First-principles data

r2SCAN+rVV10 run on BPSG with an atomic ratio B:P:Si = 3:2:14 (modeled as Si28B6P4O75), one Cl2 molecule, static structure, most stable location in one simulation box, center-to-nearest-atom distance in undisturbed glass: 3 Å, shortest contact: Cl···O 2.94 Å (remark: the glass is a bond-switching model) finished: net Bader charge on the molecule = 0.00 e, guest molecule bond length = 1.989 Å, largest shift in position of a host atom = 0.11 Å, E_strain (glass) = 0.03 eV
r2SCAN+rVV10 run on organosilicate glass (SiCOH) with 25% of its bridges as Si-CH2-Si (Si32C16O48H32 model), one HCl molecule, TS geometry, bottleneck site of one supercell, within a ring formed by 9 Si, 3 C and 6 O atoms, centred 2.11 Å from the closest atom of the undistorted network, shortest contact H···O = 1.87 Å (remark: the glass is a bond-switching model; the top is approximate, as no saddle converged) finished: net Bader charge on the molecule = 0.00 e, guest molecule bond length = 1.295 Å, largest shift in position of a host atom = 0.97 Å, E_strain (glass) = 0.62 eV